Calculated properties

GaSe, sheet, two layers, turned 180°, Se over a hollow by LDA -> binding energy of the two layers 0.143 J/m²
Zn2AsBr, isolated sheet, two monolayers in the same orientation, bromine above arsenic by PBE+D3(BJ) -> computed band gap 0.00 eV